Simulation summary

Within r2SCAN, VMn8Si2B9 (Cmcm, No. 63) (remark: the magnetic order is undecided) is found to have a largest atomic moment of 2.32 μB and a lead of parallel spins over the best other order of -12 meV per magnetic atom.
Within r2SCAN+rVV10, LiSbSeS (Pnma) is found to have a calculated band gap of 1.76 eV.
The (114) surface of MoGaAl (I41md) was studied in r2SCAN, where its surface energy equals 2.13 J/m².
Within r2SCAN, a (22-1)-oriented surface of AlSbO4 (P2/c, No. 13) is found to have a surface energy of 1.56 J/m².
Within r2SCAN, ZrNiPd2 (P63/mmc, No. 194) is found to have a density of 10.02 g/cm³, an energy above competing phases of 43 meV/atom, a cohesive energy of 5.30 eV/atom and a states at Fermi level of 0.19 per eV per atom.
Rb2Mg7Mo12O32 (P3m1) was studied in r2SCAN, where its calculated band gap equals 0.00 eV.
CuCdGaS3 (Cm, No. 8) was studied in DD-r2SCANH with spin-orbit coupling, where its calculated band gap equals 1.52 eV.
Within r2SCAN, KZr3O2N2 (R-3m, No. 166) is found to have a volume of 13.1 Å³ per atom.
A (013)-oriented surface of TiNiGe (Pnma, No. 62) (spin polarisation off) was studied in r2SCAN, where its work function equals 4.45 eV.
A (110)-oriented surface of MnO(SeO4) (C2/c, No. 15) was studied in r2SCAN+U+rVV10, where its semilocal electron affinity equals 7.61 eV and its semilocal ionisation energy equals 8.53 eV.
Within r2SCAN, Fe7Ni2 (P-3m1, No. 164) is found to have an elongation of the equilibrium shape of 1, a flatness of the equilibrium shape of 1, a mean surface energy of the equilibrium shape of 2.47 J/m², a formation energy of a 5 nm particle of 0.183 eV per atom and a sphericity of the equilibrium shape of 0.97.
Sr2LuNbO6 (P21/c) was studied in r2SCAN, where its volume equals 13.8 Å³ per atom.